Computed values

Crystal  Space group  Case  Functional  Remark  Net spin moment of the cell [μB]  Largest spin moment on one atom [μB]
Mg3ZnO4  Pm-3m  neutral Zn vacancy, 32-atom cell  WC  doubtful: the moment doesn't fit the electron count, so bands are partly filled on this k-mesh  1.817  0.118
GeBi$_{2}$Se$_{4}$  R3m  Li atom occupying a Ge lattice site, 1 out of 4  r²SCAN+rVV10  -  0.999  0.194
Cu2GaScO4  P-3m1  neutral Sc vacancy, 32-atom cell  DFT (PBEsol)  -  3  0.216
Cd$_{5}$S$_{2}$SeTe$_{2}$  Cm  Cl atom occupying a S lattice site (site 2 of 2), 1 out of 6  DFT-LDA  doubtful  0.000  0.000